First-principles data

* manganese telluride in P6₃/mmc, #194, -1% biaxial strain in the (0001) plane: r²SCAN (remark: doubtful: so small a gap may close between the k-points) calculated band-gap energy 0.10 eV; vs experiment: unstrained MnTe (NiAs type, P63/mmc): optical gap 1.3 eV (bulk, p-d transition)